Relaxed structures from a DFT study of a neutral Bi atom on Si's site in Cl-covered Si(110)

They can include metastable forms and reference structures, such as a clean host or a free molecule. Learned potentials proposed many of the starting structures, and made any amorphous part.

A slab (BiCl12H12Si107, net moment 1 μB), relaxed in r2SCAN+rVV10 with the first 24 atoms held:
132
Lattice="11.5311 0 0 0 10.8716 0 0 0 30" pbc="T T F"
H 0 0.499 6
H 3.844 0.499 6
H 7.687 0.499 6
H 1.922 3.578 6
H 5.766 3.578 6
H 9.609 3.578 6
H 0 5.934 6
H 3.844 5.934 6
H 7.687 5.934 6
H 1.922 9.014 6
H 5.766 9.014 6
H 9.609 9.014 6
Si 0 1.359 7.217
Si 3.844 1.359 7.217
Si 7.687 1.359 7.217
Si 1.922 2.718 7.217
Si 5.766 2.718 7.217
Si 9.609 2.718 7.217
Si 0 6.795 7.217
Si 3.844 6.795 7.217
Si 7.687 6.795 7.217
Si 1.922 8.154 7.217
Si 5.766 8.154 7.217
Si 9.609 8.154 7.217
Si 0 -0.001 9.129
Si 1.922 4.077 9.133
Si 5.766 4.078 9.128
Si 9.609 4.077 9.133
Si 0 5.435 9.129
Si 3.843 5.435 9.129
Si 7.688 5.435 9.129
Si 1.921 9.513 9.132
Si 5.766 9.513 9.132
Si 9.61 9.513 9.132
Si 3.843 10.87 9.129
Si 7.688 10.87 9.129
Si 0 1.359 11.046
Si 3.843 1.357 11.048
Si 7.688 1.357 11.048
Si 5.766 2.716 11.044
Si 0 6.795 11.046
Si 3.843 6.797 11.045
Si 7.688 6.797 11.045
Si 1.922 2.717 11.054
Si 9.609 2.717 11.054
Si 1.921 8.154 11.054
Si 5.766 8.155 11.054
Si 9.61 8.154 11.054
Si 0 0.001 12.966
Si 3.843 0 12.969
Si 7.688 0 12.969
Si 1.923 4.077 12.977
Si 5.766 4.078 12.96
Si 9.608 4.076 12.977
Si 0 5.434 12.964
Si 3.843 5.436 12.962
Si 7.688 5.436 12.962
Si 1.921 9.512 12.98
Si 5.766 9.512 12.981
Si 9.61 9.512 12.98
Si 0 1.365 14.881
Si 3.843 1.36 14.888
Si 7.688 1.36 14.888
Si 1.922 2.722 14.906
Si 5.766 2.718 14.879
Si 9.609 2.722 14.906
Si 0 6.791 14.882
Si 3.842 6.793 14.881
Si 7.689 6.793 14.881
Si 1.92 8.152 14.906
Si 5.766 8.15 14.906
Si 9.611 8.152 14.906
Si 0 0.005 16.793
Si 1.919 4.074 16.841
Si 5.766 4.079 16.798
Si 9.612 4.074 16.841
Si 0 5.44 16.803
Si 3.84 5.435 16.797
Si 7.691 5.435 16.798
Si 1.915 9.515 16.832
Si 5.766 9.51 16.834
Si 9.616 9.515 16.832
Si 3.841 10.865 16.802
Si 7.69 10.865 16.802
Si 0 1.346 18.716
Si 3.838 1.35 18.716
Si 7.693 1.35 18.716
Si 5.765 2.686 18.698
Si 0 6.809 18.71
Si 3.83 6.82 18.693
Si 7.701 6.82 18.693
Si 1.919 2.702 18.769
Si 9.612 2.702 18.769
Si 1.917 8.172 18.776
Si 5.766 8.153 18.768
Si 9.614 8.172 18.776
Si 5.765 4.142 20.509
Si 3.864 0.001 20.631
Si 7.667 0.001 20.631
Si 0 5.396 20.572
Si 3.831 5.419 20.556
Si 7.7 5.419 20.556
Si 0 10.835 20.607
Si 1.923 4.067 20.697
Si 9.608 4.067 20.697
Si 1.94 9.523 20.73
Si 5.765 9.518 20.702
Si 9.591 9.523 20.73
Si 0 6.769 22.43
Si 3.859 6.763 22.45
Si 7.672 6.763 22.45
Si 0 1.348 22.461
Si 3.813 1.344 22.533
Si 7.718 1.343 22.532
Si 1.908 2.639 22.582
Si 9.623 2.639 22.582
Si 1.927 8.049 22.587
Si 9.604 8.049 22.588
Si 5.765 8.076 22.566
Bi 5.766 3.052 23.085
Cl 0 5.658 24.146
Cl 0 0.232 24.177
Cl 3.724 0.194 24.216
Cl 7.806 0.193 24.216
Cl 3.933 5.652 24.185
Cl 7.597 5.652 24.185
Cl 5.765 8.636 24.543
Cl 1.934 3.19 24.566
Cl 9.596 3.19 24.566
Cl 1.898 8.531 24.588
Cl 9.633 8.531 24.589
Cl 5.766 2.881 25.64

A slab (BiCl12H12Si107, net moment 1 μB), relaxed in r2SCAN+rVV10 with the first 24 atoms held:
132
Lattice="11.5311 0 0 0 10.8716 0 0 0 30" pbc="T T F"
H 0 0.499 6
H 3.844 0.499 6
H 7.687 0.499 6
H 1.922 3.578 6
H 5.766 3.578 6
H 9.609 3.578 6
H 0 5.934 6
H 3.844 5.934 6
H 7.687 5.934 6
H 1.922 9.014 6
H 5.766 9.014 6
H 9.609 9.014 6
Si 0 1.359 7.217
Si 3.844 1.359 7.217
Si 7.687 1.359 7.217
Si 1.922 2.718 7.217
Si 5.766 2.718 7.217
Si 9.609 2.718 7.217
Si 0 6.795 7.217
Si 3.844 6.795 7.217
Si 7.687 6.795 7.217
Si 1.922 8.154 7.217
Si 5.766 8.154 7.217
Si 9.609 8.154 7.217
Si 0 0 9.129
Si 1.922 4.077 9.134
Si 5.766 4.08 9.122
Si 9.609 4.077 9.134
Si 0 5.435 9.129
Si 3.843 5.436 9.129
Si 7.688 5.436 9.129
Si 1.92 9.512 9.133
Si 5.766 9.513 9.133
Si 9.611 9.512 9.133
Si 3.843 10.869 9.129
Si 7.689 10.869 9.129
Si 0 1.359 11.048
Si 3.843 1.356 11.047
Si 7.688 1.356 11.047
Si 5.766 2.714 11.03
Si 0 6.794 11.047
Si 3.842 6.799 11.046
Si 7.689 6.799 11.046
Si 1.923 2.715 11.055
Si 9.608 2.715 11.055
Si 1.92 8.156 11.057
Si 5.766 8.157 11.057
Si 9.611 8.156 11.057
Si 5.765 4.077 12.939
Si 0 0.004 12.97
Si 3.841 0.002 12.972
Si 7.69 0.002 12.972
Si 1.924 4.074 12.981
Si 9.607 4.074 12.981
Si 0 5.427 12.96
Si 3.843 5.436 12.96
Si 7.688 5.436 12.96
Si 1.919 9.513 12.985
Si 5.766 9.514 12.986
Si 9.612 9.513 12.985
Si 0 1.366 14.888
Si 3.842 1.362 14.892
Si 7.689 1.362 14.892
Si 1.921 2.725 14.916
Si 5.765 2.721 14.853
Si 9.61 2.725 14.916
Si 0 6.781 14.876
Si 3.839 6.795 14.879
Si 7.692 6.795 14.879
Si 1.913 8.146 14.908
Si 5.766 8.15 14.911
Si 9.618 8.146 14.908
Si 5.766 4.095 16.75
Si 0 0.008 16.802
Si 3.835 5.44 16.794
Si 7.696 5.44 16.794
Si 0 5.452 16.811
Si 1.906 9.503 16.839
Si 5.766 9.51 16.84
Si 9.625 9.503 16.839
Si 3.826 10.847 16.795
Si 7.705 10.847 16.795
Si 1.915 4.078 16.855
Si 9.616 4.078 16.855
Si 5.765 2.612 18.533
Si 3.827 1.328 18.703
Si 7.704 1.328 18.703
Si 0 1.352 18.727
Si 0 6.827 18.718
Si 3.836 6.828 18.689
Si 7.695 6.828 18.689
Si 1.924 2.708 18.788
Si 9.607 2.708 18.788
Si 1.924 8.189 18.809
Si 5.766 8.167 18.785
Si 9.607 8.189 18.809
Si 0 5.405 20.566
Si 3.732 5.493 20.581
Si 7.799 5.492 20.581
Si 0 10.846 20.622
Si 3.879 0.043 20.67
Si 7.652 0.043 20.67
Si 1.901 4.073 20.729
Si 9.63 4.073 20.729
Si 5.766 9.535 20.723
Si 1.952 9.547 20.78
Si 9.579 9.547 20.78
Bi 5.765 3.854 20.885
Si 0 6.773 22.423
Si 0 1.366 22.474
Si 3.849 6.785 22.491
Si 7.682 6.785 22.491
Si 3.881 1.361 22.617
Si 7.65 1.361 22.617
Si 1.941 2.65 22.631
Si 9.59 2.65 22.631
Si 5.766 8.087 22.587
Si 1.916 8.062 22.657
Si 9.615 8.062 22.657
Si 5.766 2.551 23.354
Cl 0 0.182 24.148
Cl 3.976 5.549 24.131
Cl 7.555 5.549 24.131
Cl 0 5.568 24.078
Cl 3.535 0.057 24.167
Cl 7.996 0.057 24.167
Cl 1.918 3.152 24.635
Cl 9.613 3.152 24.635
Cl 5.766 8.653 24.567
Cl 1.821 8.427 24.688
Cl 9.71 8.427 24.688
Cl 5.766 2.574 25.424

A slab (BiCl12H12Si107, net moment 1 μB), relaxed in r2SCAN+rVV10 with the first 24 atoms held:
132
Lattice="11.5311 0 0 0 10.8716 0 0 0 30" pbc="T T F"
H 0 0.499 6
H 3.844 0.499 6
H 7.687 0.499 6
H 1.922 3.578 6
H 5.766 3.578 6
H 9.609 3.578 6
H 0 5.934 6
H 3.844 5.934 6
H 7.687 5.934 6
H 1.922 9.014 6
H 5.766 9.014 6
H 9.609 9.014 6
Si 0 1.359 7.217
Si 3.844 1.359 7.217
Si 7.687 1.359 7.217
Si 1.922 2.718 7.217
Si 5.766 2.718 7.217
Si 9.609 2.718 7.217
Si 0 6.795 7.217
Si 3.844 6.795 7.217
Si 7.687 6.795 7.217
Si 1.922 8.154 7.217
Si 5.766 8.154 7.217
Si 9.609 8.154 7.217
Si 0 -0.001 9.129
Si 1.923 4.079 9.132
Si 5.766 4.081 9.122
Si 9.608 4.079 9.132
Si 0 5.435 9.13
Si 3.844 5.437 9.129
Si 7.688 5.437 9.129
Si 1.921 9.512 9.133
Si 5.766 9.511 9.134
Si 9.61 9.512 9.133
Si 3.844 10.867 9.128
Si 7.687 10.867 9.128
Si 0 1.368 11.041
Si 3.844 1.358 11.043
Si 7.687 1.358 11.043
Si 5.766 2.716 11.031
Si 0 6.793 11.05
Si 3.842 6.796 11.049
Si 7.689 6.796 11.049
Si 1.925 2.718 11.051
Si 9.606 2.718 11.051
Si 1.92 8.155 11.056
Si 5.766 8.154 11.059
Si 9.611 8.155 11.056
Si 5.766 4.075 12.95
Si 0 0.017 12.96
Si 3.841 0.003 12.967
Si 7.69 0.003 12.967
Si 1.924 4.072 12.977
Si 9.607 4.072 12.977
Si 0 5.422 12.962
Si 3.842 5.435 12.968
Si 7.689 5.435 12.968
Si 1.912 9.525 12.973
Si 5.766 9.518 12.984
Si 9.619 9.525 12.973
Si 0 1.358 14.892
Si 3.839 1.358 14.888
Si 7.692 1.358 14.888
Si 1.919 2.721 14.911
Si 5.766 2.71 14.858
Si 9.612 2.721 14.911
Si 0 6.775 14.877
Si 3.827 6.82 14.869
Si 7.705 6.821 14.869
Si 1.897 8.158 14.889
Si 5.766 8.157 14.909
Si 9.634 8.158 14.889
Si 5.766 4.245 16.61
Si 0 0.001 16.811
Si 1.921 4.078 16.845
Si 9.61 4.078 16.845
Si 0 5.439 16.815
Si 3.806 5.484 16.786
Si 7.725 5.484 16.786
Si 1.903 9.487 16.838
Si 5.766 9.506 16.844
Si 9.628 9.487 16.838
Si 3.824 10.831 16.776
Si 7.708 10.831 16.776
Si 3.637 1.203 18.726
Si 7.894 1.203 18.726
Si 0 1.363 18.727
Si 0 6.799 18.733
Si 3.845 6.802 18.729
Si 7.686 6.802 18.729
Si 1.891 2.732 18.788
Si 9.64 2.732 18.788
Bi 5.765 2.753 18.832
Si 1.921 8.155 18.801
Si 5.766 8.154 18.784
Si 9.61 8.155 18.801
Si 0 5.421 20.625
Si 0 10.853 20.619
Si 1.924 4.093 20.727
Si 9.607 4.093 20.727
Si 3.814 5.468 20.65
Si 7.718 5.468 20.65
Si 5.766 9.519 20.719
Si 3.824 10.816 20.659
Si 7.707 10.816 20.659
Si 1.902 9.497 20.765
Si 9.629 9.497 20.765
Si 5.766 4.274 21.045
Si 0 1.37 22.473
Si 3.845 1.375 22.488
Si 7.686 1.375 22.488
Si 0 6.768 22.518
Si 3.825 6.838 22.513
Si 7.706 6.838 22.513
Si 1.922 2.66 22.597
Si 9.609 2.66 22.597
Si 5.766 8.105 22.604
Si 5.766 2.669 22.735
Si 1.892 8.092 22.666
Si 9.64 8.092 22.666
Cl 0 0.295 24.213
Cl 3.792 0.263 24.208
Cl 7.739 0.263 24.208
Cl 3.887 5.701 24.217
Cl 7.645 5.701 24.217
Cl 0 5.685 24.252
Cl 1.936 3.199 24.583
Cl 9.595 3.199 24.583
Cl 5.766 8.664 24.587
Cl 5.766 3.105 24.746
Cl 1.875 8.626 24.654
Cl 9.657 8.626 24.654

A slab (BiCl12H12Si107, net moment 1 μB), relaxed in r2SCAN+rVV10 with the first 24 atoms held:
132
Lattice="11.5311 0 0 0 10.8716 0 0 0 30" pbc="T T F"
H 0 0.499 6
H 3.844 0.499 6
H 7.687 0.499 6
H 1.922 3.578 6
H 5.766 3.578 6
H 9.609 3.578 6
H 0 5.934 6
H 3.844 5.934 6
H 7.687 5.934 6
H 1.922 9.014 6
H 5.766 9.014 6
H 9.609 9.014 6
Si 0 1.359 7.217
Si 3.844 1.359 7.217
Si 7.687 1.359 7.217
Si 1.922 2.718 7.217
Si 5.766 2.718 7.217
Si 9.609 2.718 7.217
Si 0 6.795 7.217
Si 3.844 6.795 7.217
Si 7.687 6.795 7.217
Si 1.922 8.154 7.217
Si 5.766 8.154 7.217
Si 9.609 8.154 7.217
Si 0 0.001 9.131
Si 1.924 4.077 9.131
Si 5.766 4.082 9.117
Si 9.607 4.077 9.131
Si 0 5.428 9.125
Si 3.843 5.437 9.129
Si 7.688 5.437 9.129
Si 1.92 9.512 9.134
Si 5.766 9.512 9.136
Si 9.611 9.512 9.134
Si 3.842 10.87 9.131
Si 7.689 10.87 9.131
Si 0 1.372 11.042
Si 3.842 1.359 11.05
Si 7.69 1.359 11.05
Si 5.766 2.717 11.027
Si 0 6.779 11.044
Si 3.841 6.795 11.05
Si 7.69 6.795 11.05
Si 1.912 8.143 11.05
Si 9.619 8.143 11.05
Si 1.924 2.722 11.054
Si 9.607 2.722 11.054
Si 5.766 8.15 11.059
Si 5.766 4.084 12.932
Si 0 0.023 12.959
Si 1.92 4.073 12.986
Si 9.612 4.073 12.986
Si 0 5.437 12.976
Si 3.839 5.437 12.971
Si 7.693 5.437 12.971
Si 1.896 9.51 12.964
Si 5.766 9.51 12.983
Si 9.635 9.511 12.964
Si 3.826 10.847 12.954
Si 7.705 10.847 12.954
Si 5.766 2.55 14.685
Si 3.807 1.31 14.877
Si 7.725 1.31 14.877
Si 0 1.358 14.897
Si 1.923 2.717 14.917
Si 9.609 2.717 14.917
Si 0 6.792 14.899
Si 3.822 6.838 14.86
Si 7.709 6.838 14.86
Si 1.902 8.179 14.906
Si 5.766 8.16 14.915
Si 9.63 8.179 14.906
Si 0 0.004 16.821
Si 0 5.436 16.824
Si 3.631 5.602 16.817
Si 7.901 5.602 16.817
Si 3.844 10.869 16.828
Si 7.688 10.869 16.828
Si 1.891 4.059 16.859
Bi 5.766 4.052 16.881
Si 9.641 4.059 16.859
Si 1.92 9.509 16.864
Si 5.766 9.509 16.854
Si 9.612 9.509 16.864
Si 0 1.358 18.738
Si 0 6.795 18.743
Si 3.81 1.314 18.774
Si 7.722 1.314 18.774
Si 1.922 2.71 18.804
Si 9.61 2.71 18.803
Si 3.824 6.838 18.772
Si 7.708 6.838 18.773
Si 1.902 8.173 18.826
Si 5.766 8.158 18.795
Si 9.63 8.174 18.826
Si 5.766 2.537 19.078
Si 0.001 5.41 20.626
Si 3.839 5.407 20.623
Si 7.693 5.407 20.624
Si 0 10.87 20.643
Si 1.92 4.078 20.734
Si 9.613 4.079 20.734
Si 5.766 9.521 20.726
Si 3.824 10.825 20.662
Si 7.708 10.825 20.662
Si 5.766 4.091 20.829
Si 1.896 9.515 20.772
Si 9.636 9.515 20.772
Si 0.001 1.376 22.5
Si 3.846 1.359 22.509
Si 7.687 1.359 22.509
Si 0.001 6.767 22.505
Si 3.843 6.79 22.483
Si 7.69 6.79 22.483
Si 1.927 2.655 22.619
Si 9.606 2.656 22.62
Si 1.911 8.067 22.632
Si 5.766 8.08 22.59
Si 9.621 8.067 22.632
Si 5.766 2.657 22.697
Cl 0.001 0.269 24.222
Cl 3.81 0.275 24.245
Cl 7.722 0.274 24.245
Cl 0 5.693 24.245
Cl 3.883 5.693 24.211
Cl 7.649 5.694 24.211
Cl 1.936 3.202 24.603
Cl 9.596 3.202 24.604
Cl 1.918 8.604 24.618
Cl 5.766 8.644 24.568
Cl 9.615 8.604 24.618
Cl 5.766 3.141 24.698

A slab (BiCl12H12Si107, net moment 1 μB), relaxed in r2SCAN+rVV10 with the first 24 atoms held:
132
Lattice="11.5311 0 0 0 10.8716 0 0 0 30" pbc="T T F"
H 0 0.499 6
H 3.844 0.499 6
H 7.687 0.499 6
H 1.922 3.578 6
H 5.766 3.578 6
H 9.609 3.578 6
H 0 5.934 6
H 3.844 5.934 6
H 7.687 5.934 6
H 1.922 9.014 6
H 5.766 9.014 6
H 9.609 9.014 6
Si 0 1.359 7.217
Si 3.844 1.359 7.217
Si 7.687 1.359 7.217
Si 1.922 2.718 7.217
Si 5.766 2.718 7.217
Si 9.609 2.718 7.217
Si 0 6.795 7.217
Si 3.844 6.795 7.217
Si 7.687 6.795 7.217
Si 1.922 8.154 7.217
Si 5.766 8.154 7.217
Si 9.609 8.154 7.217
Si 0 0.018 9.131
Si 1.918 4.075 9.137
Si 5.766 4.091 9.104
Si 9.613 4.075 9.137
Si 0 5.44 9.136
Si 3.836 5.439 9.136
Si 7.695 5.439 9.136
Si 1.901 9.515 9.124
Si 5.766 9.512 9.137
Si 9.63 9.515 9.124
Si 3.828 10.851 9.119
Si 7.703 10.851 9.119
Si 5.766 2.561 10.86
Si 3.808 1.316 11.042
Si 7.723 1.316 11.042
Si 3.822 6.84 11.027
Si 7.71 6.84 11.027
Si 0 1.362 11.065
Si 1.922 2.721 11.066
Si 9.609 2.721 11.066
Si 0 6.791 11.063
Si 1.9 8.179 11.056
Si 5.766 8.163 11.067
Si 9.631 8.179 11.056
Si 0 0.01 12.994
Si 1.89 4.061 13.005
Bi 5.766 4.071 13.031
Si 9.641 4.061 13.005
Si 0 5.439 12.993
Si 3.625 5.611 12.993
Si 7.907 5.611 12.993
Si 1.917 9.511 13.007
Si 5.766 9.511 13.003
Si 9.615 9.511 13.007
Si 3.841 10.869 12.993
Si 7.69 10.869 12.993
Si 3.805 1.309 14.946
Si 7.726 1.309 14.946
Si 0 1.359 14.923
Si 1.922 2.717 14.944
Si 9.609 2.717 14.943
Si 0 6.792 14.922
Si 5.766 8.162 14.94
Si 3.821 6.84 14.957
Si 7.71 6.84 14.957
Si 1.899 8.18 14.96
Si 9.632 8.18 14.96
Si 5.766 2.538 15.197
Si 0 5.436 16.842
Si 3.839 5.436 16.843
Si 7.692 5.436 16.843
Si 0 0.022 16.859
Si 1.92 4.073 16.877
Si 5.766 4.083 16.944
Si 9.612 4.073 16.877
Si 1.896 9.509 16.905
Si 5.766 9.509 16.877
Si 9.636 9.509 16.905
Si 3.826 10.846 16.866
Si 7.706 10.846 16.866
Si 0 1.378 18.765
Si 3.842 1.364 18.758
Si 7.689 1.364 18.758
Si 1.925 2.719 18.815
Si 9.606 2.719 18.815
Si 0 6.781 18.765
Si 3.842 6.796 18.756
Si 7.689 6.796 18.756
Si 1.913 8.137 18.823
Si 5.766 8.144 18.805
Si 9.619 8.137 18.823
Si 5.766 2.713 18.857
Si 0 5.404 20.648
Si 3.846 5.416 20.645
Si 7.686 5.416 20.645
Si 0 10.852 20.641
Si 3.843 10.851 20.642
Si 7.689 10.851 20.642
Si 1.927 4.086 20.742
Si 9.605 4.086 20.742
Si 1.921 9.521 20.741
Si 5.766 9.523 20.73
Si 9.611 9.521 20.741
Si 5.766 4.089 20.778
Si 0 1.364 22.502
Si 3.845 1.361 22.505
Si 7.687 1.361 22.505
Si 0 6.796 22.502
Si 3.846 6.805 22.5
Si 7.686 6.805 22.5
Si 1.924 2.653 22.611
Si 5.766 2.656 22.641
Si 9.607 2.653 22.611
Si 1.92 8.091 22.615
Si 5.766 8.098 22.607
Si 9.611 8.092 22.615
Cl 0 0.315 24.258
Cl 3.833 0.307 24.258
Cl 7.698 0.306 24.258
Cl 0 5.75 24.259
Cl 3.856 5.746 24.251
Cl 7.675 5.747 24.251
Cl 1.925 3.228 24.585
Cl 5.766 3.205 24.622
Cl 9.607 3.227 24.585
Cl 1.916 8.655 24.592
Cl 5.765 8.666 24.584
Cl 9.616 8.655 24.593

A slab (BiCl11H12Si107), relaxed in r2SCAN+rVV10 with the first 24 atoms held:
131
Lattice="11.5311 0 0 0 10.8716 0 0 0 30" pbc="T T F"
H 0 0.499 6
H 3.844 0.499 6
H 7.687 0.499 6
H 1.922 3.578 6
H 5.766 3.578 6
H 9.609 3.578 6
H 0 5.934 6
H 3.844 5.934 6
H 7.687 5.934 6
H 1.922 9.014 6
H 5.766 9.014 6
H 9.609 9.014 6
Si 0 1.359 7.217
Si 3.844 1.359 7.217
Si 7.687 1.359 7.217
Si 1.922 2.718 7.217
Si 5.766 2.718 7.217
Si 9.609 2.718 7.217
Si 0 6.795 7.217
Si 3.844 6.795 7.217
Si 7.687 6.795 7.217
Si 1.922 8.154 7.217
Si 5.766 8.154 7.217
Si 9.609 8.154 7.217
Si 0 -0.001 9.129
Si 1.922 4.077 9.132
Si 5.766 4.078 9.129
Si 9.609 4.077 9.132
Si 0 5.435 9.13
Si 3.844 5.435 9.129
Si 7.688 5.435 9.129
Si 1.922 9.513 9.132
Si 5.766 9.514 9.131
Si 9.61 9.513 9.132
Si 3.843 10.87 9.13
Si 7.688 10.87 9.13
Si 0 1.358 11.047
Si 3.843 1.358 11.049
Si 7.688 1.358 11.049
Si 5.766 2.716 11.047
Si 0 6.795 11.048
Si 3.844 6.796 11.046
Si 7.687 6.796 11.046
Si 1.922 2.717 11.052
Si 9.609 2.717 11.052
Si 1.921 8.154 11.053
Si 5.766 8.155 11.052
Si 9.61 8.154 11.053
Si 0 0 12.967
Si 3.843 0 12.971
Si 7.688 0 12.971
Si 1.923 4.077 12.975
Si 5.766 4.076 12.966
Si 9.609 4.077 12.975
Si 0 5.435 12.968
Si 3.844 5.436 12.963
Si 7.687 5.436 12.963
Si 1.921 9.512 12.977
Si 5.766 9.512 12.977
Si 9.61 9.512 12.977
Si 0 1.364 14.883
Si 3.843 1.36 14.891
Si 7.688 1.36 14.891
Si 1.922 2.721 14.902
Si 5.766 2.719 14.888
Si 9.609 2.721 14.902
Si 0 6.792 14.888
Si 3.843 6.793 14.883
Si 7.689 6.793 14.883
Si 1.921 8.151 14.902
Si 5.766 8.151 14.901
Si 9.61 8.151 14.902
Si 0 0.004 16.797
Si 1.92 4.074 16.833
Si 5.766 4.075 16.81
Si 9.611 4.074 16.833
Si 0 5.439 16.811
Si 3.842 5.434 16.799
Si 7.689 5.434 16.799
Si 1.917 9.514 16.826
Si 5.766 9.511 16.826
Si 9.614 9.514 16.826
Si 3.841 10.867 16.808
Si 7.69 10.867 16.808
Si 0 1.351 18.718
Si 3.842 1.353 18.723
Si 7.689 1.353 18.724
Si 5.766 2.698 18.719
Si 0 6.807 18.725
Si 3.833 6.813 18.699
Si 7.698 6.813 18.699
Si 1.921 2.704 18.758
Si 9.611 2.704 18.758
Si 1.92 8.165 18.762
Si 5.766 8.151 18.753
Si 9.611 8.165 18.762
Si 3.861 0 20.64
Si 7.67 -0.001 20.641
Si 5.766 4.094 20.585
Si 0 5.406 20.603
Si 3.846 5.412 20.565
Si 7.685 5.412 20.564
Si 0 10.836 20.609
Si 1.925 4.078 20.678
Si 9.606 4.078 20.678
Si 1.94 9.526 20.701
Si 5.766 9.52 20.678
Si 9.592 9.526 20.7
Si 3.857 6.775 22.448
Si 7.674 6.775 22.447
Si 0 1.358 22.461
Si 3.854 1.388 22.507
Si 7.677 1.388 22.508
Si 1.916 2.643 22.546
Si 9.615 2.643 22.546
Si 0.001 6.793 22.462
Si 5.766 8.087 22.542
Si 1.933 8.073 22.56
Si 9.599 8.073 22.559
Bi 5.765 3.118 23.062
Cl 0 0.327 24.23
Cl 3.914 5.751 24.242
Cl 7.617 5.751 24.241
Cl 3.822 0.365 24.292
Cl 7.709 0.366 24.294
Cl 0 5.801 24.252
Cl 1.92 3.271 24.51
Cl 9.612 3.27 24.511
Cl 1.948 8.668 24.528
Cl 5.766 8.705 24.502
Cl 9.583 8.668 24.527
